First-principles data

Sr-hardystonite (distrontium zinc disilicate), Mg$_{Zn}$, substituted fraction x = 1/4 / r2SCAN+D3(BJ)-ATM / substitutional energy -2.8 eV
Ga2SiTe (I-42d), Ge substituting for Si, 1 in 8 / PBEsol / substitutional energy -0.2 eV
Ca$_{2}$Ni$_{3}$AgSb$_{4}$ (P-4m2), Au$_{Ag}$, substituted fraction x = 1/4 / HSE06 / substitutional energy -0.3 eV
MgZnSe$_{2}$ (Cm), Al$_{Zn}$ (site 1 of 4), substituted fraction x = 1/8 / r2SCAN (remark: doubtful) / substitutional energy 1.2 eV
Y$_{2}$AuCuSi$_{2}$ (P-6m2), Pt$_{Cu}$, substituted fraction x = 1/4 / PBEsol / substitutional energy -1.6 eV
Sc$_{9}$In$_{3}$N$_{2}$ (P-3m1), Zn$_{In}$ (site 2 of 2), substituted fraction x = 1/6 / r2SCAN / substitutional energy 0.8 eV
Ti2Ru3Sb2 (R3m), Pb substituting for Sb (11-fold site), 1 in 14 / r2SCAN+rVV10 / substitutional energy 1.5 eV
Au2ZnGa2 (P63/mmc), Ag substituting for Au, 1 in 12 / r2SCAN+SOC / substitutional energy 0.9 eV
CsCl-type ruthenium monosilicide (Pm-3m), Ti$_{Si}$, substituted fraction x = 1/16 / r2SCAN+SOC / substitutional energy -1.0 eV
CaGa2O4 (Fd-3m), Cd substituting for Ca, 1 in 4 / HSE06 (remark: doubtful: it includes the strain energy of another functional's geometry) / substitutional energy 3.4 eV
IrPtNi$_{4}$Al$_{6}$ (P1), Ge$_{Al}$ (site 4 of 6), substituted fraction x = 1/18 / HSE06 / substitutional energy 1.5 eV
Sr$_{5}$Ge$_{3}$ (I4/mcm), Si$_{Ge}$ (8-fold site), substituted fraction x = 1/12 / rVV10 (remark: doubtful: it includes the strain energy of another functional's geometry) / substitutional energy 0.6 eV